Calculated properties

Task: estimate the GGA-PBEsol result for Ta3AlC2 MAX phase.
Answer: lattice constant a 3.0752 Å and lattice constant c 19.0997 Å
In the lab, it shows a = 3.09, c = 19.15 Å (MAX phase).

Task: estimate the r2SCAN+rVV10 result for AlN (wurtzite), B content 8.33% of cation sites ((0001) thin film under -3% biaxial strain, one quasirandom Al44B4N48 supercell).
Answer: mean Bader charge of Al 2.50 e, mean Bader charge of B 2.22 e and mean Bader charge of N -2.48 e

Q: What does a mean-field microkinetic model on optB88-vdW//rev-vdW-DF2 (worse than guessing on published processes) give for thermal ALD of RuSi on Ru/Si-terminated CsCl-type RuSi(110) from Ru(chd)(CO)3, then SiCl4, then H2 (doses: 10 Pa for 2 s then 100 Pa for 10 s then 100 Pa for 10 s, with 5 s purges, chd: 1,3-cyclohexadiene) (remark: this model missed its lab check; growth from the precursor alone may be false; the model has no sink for the precursor's carbon, so any that stays limits growth; some by-products' volatility is assumed; no growth of RuSi; that may be false, as this functional puts deposition too far uphill; not yet steady)?
A: The net Ru growth per cycle (100 °C) is 0.00 atoms/nm², the net Si growth per cycle (100 °C) is 0.025 atoms/nm², the net Ru growth per cycle (200 °C) is 0.00 atoms/nm² and the net Si growth per cycle (200 °C) is 0.00 atoms/nm².

Q: What does r2SCAN-D4//ωB97X-D3(BJ) give for the gas-phase dissociative ionization e⁻ + SiH3Me → SiH2Me⁺ + H + 2 e⁻ (remark: not checked against measurements)?
A: The thermochemical threshold energy at 0 K is 11.25 eV.

Q: What does rev-vdW-DF2 give for adsorbed C2H6 on Ru(0001) (remark: this method missed its lab check on binding energies)?
A: The harmonic free energy of adsorption at 10 Pa (200 °C) is 0.70 eV, the harmonic free energy of adsorption at 10 Pa (300 °C) is 0.89 eV and the harmonic free energy of adsorption at 10 Pa (400 °C) is 1.08 eV.

Task: estimate the B2GP-PLYP-D3(BJ)//ωB97X-D3(BJ) result for the gas-phase dissociative electron attachment e⁻ + ZrCl2(OtBu) → ZrCl2⁻ + OtBu (remark: not checked against measurements).
Answer: thermochemical threshold energy at 0 K 4.09 eV

Task: estimate the PBE0-D3(BJ)//ωB97X-D3(BJ) result for the gas-phase dissociative electron attachment e⁻ + CHCl=CHCl → CHClCCl + H⁻ (parent molecule: (Z)-1,2-dichloroethylene) (remark: not checked against measurements).
Answer: thermochemical threshold energy at 0 K 3.91 eV

Task: estimate the r2SCAN-D4/SMD//B3LYP-D4 with no outer waters result for the aqueous equilibrium [Hg(H2O)6]²⁺ + NH2OH ⇌ [Hg(NH2OH)(H2O)5]²⁺ + H2O (ligand, in any protonation state: hydroxylamine) (remark: the same calculation in ωB97M-V/SMD missed its lab check; the method's mean absolute error on like measurements is 8.8 log units).
Answer: log10 of the binding constant at 25 °C 6.6

Task: estimate the r2SCAN+rVV10//rev-vdW-DF2 result for Mo(CH3NCH2)(N(CH3)2)3 adsorbed on Mo(321) (remark: the same calculation in rev-vdW-DF2 missed its lab check; some starts fell apart, so it may be short-lived).
Answer: formation energy (against Mo(s), CH4(g), NH3(g) and H2(g)) 5.43 eV

Q: What does r2SCAN+rVV10 give for the reaction O-H* + MoO2Cl2 → O-MoO2Cl* + HCl (first ligand exchange) on hydroxylated bixbyite In2O3(111), with 3.4 bridging OH per nm² (1.78 nm² cell)?
A: The H-Cl distance at the transition state (a bond that the reaction forms) is 1.42 Å, the Mo-O distance at the transition state (a bond that the reaction forms) is 1.81 Å, the O-H distance at the transition state (a bond that the reaction breaks) is 1.38 Å, the Mo-Cl distance at the transition state (a bond that the reaction breaks) is 3.50 Å and the lower bound on the transition state's imaginary frequency is 96 cm-1.

Q: What does LC-ωPBE-D3(BJ)/SMD//B3LYP-D4 give for the aqueous cleavage of the Si-Si bond of SiH(OH)-SiH2 in the ring SiH(OH)(SiH2)3 (a cluster model of amorphous silicon) by OH⁻ (3 further explicit waters, etchant at 1 mol/L, an alternative to the lowest path found, direct path with no adduct) (remark: this method missed its lab check)?
A: The Gibbs energy barrier at 25 °C (largest rise from the reactants or any minimum reached first) is 63.8 kJ/mol.

Task: estimate the ωB97M-V//r2SCAN+rVV10 result for the reaction OH* + ethanedithiol → C2H5S2* + H2O (ethanedithiol = 1,2-ethanedithiol) on methylated amorphous SiO2 (a model of SiOCH), with 2.8 Si-CH3 and 1.4 OH per nm² (1.45 nm² cell) (remark: r2SCAN+rVV10 missed its lab check on barriers; a lower path may exist; one patch of a glass that a learned potential made; the slab may have a lower form).
Answer: activation barrier (from the adsorbed state) 1.90 eV and transition-state energy (relative to the separated reactants) 1.08 eV